Calculated properties

hexagonal GaN (gallium nitride) (P6_3mc), PKA on the Ga sublattice, wurtzite structure, bonded to 4 N, 192-atom cell at 0 K, kicked along [-0.73 1 -0.27 -0.28], 43° from pointing at a bonded neighbour, on a line that passes 1.0 Å from the N atom 3.6 Å ahead, one trajectory after a recoil of 61.6 eV by RPBE on r2SCAN geometries (remark: not checked against measurements) => trajectory's peak potential energy above that of the defect-free crystal 44.99 eV
cubic BN (F-43m), PKA on the B sublattice, bonded to 4 N, 184-atom cell at 0 K, kicked along [1 1 0.17], 28° from pointing at a bonded neighbour, on a line that passes 0.3 Å from the B atom 2.5 Å ahead, one trajectory after a recoil of 51.4 eV by RPBE on r2SCAN geometries (remark: not checked against measurements) => trajectory's peak potential energy above that of the defect-free crystal 39.87 eV
InGaAs2, recoiling In atom, CuAu-ordered zinc blende structure, bonded to 4 As, 144-atom cell at 0 K, kicked about 3° off [001], 50° from pointing at a bonded neighbour, on a line that passes 2.0 Å from the As atom 1.7 Å ahead, one trajectory after a recoil of 18.8 eV by HSE06 on r2SCAN geometries (remark: not checked against measurements) => trajectory's peak potential energy above that of the defect-free crystal 14.29 eV
cubic GaSb (gallium antimonide) (F-43m), PKA on the Ga sublattice, bonded to 4 Sb, 144-atom cell at 0 K, kicked about 3° off [110], 38° from pointing at a bonded neighbour, on a line that passes 0.2 Å from the Ga atom 4.3 Å ahead, one trajectory after a recoil of 8.29 eV by r2SCAN (remark: not checked against measurements) => trajectory's peak potential energy above that of the defect-free crystal 7.29 eV